Calculated properties

[DFT-LDA] B2NP (R3m), neutral B vacancy (next to 3 N and 1 P), 28-atom cell, from the pure elements: E_f = 0.83 eV
[GGA-PBEsol] WGeSi (Cmcm), neutral W vacancy, 36-atom cell, from the pure elements: E_f = 2.17 eV
[MACE-MPA-0 (machine-learned potential)] Co1 Ge1 Ir1 Si1 (P21, monoclinic), neutral Ir on the Co site (Ir_{Co}), 32-atom cell, from the pure elements: E_f = 0.15 eV
[DFT-LDA] cubic K2SiF6 (Fm-3m), neutral F vacancy, 36-atom cell, from the pure elements: E_f = 6.72 eV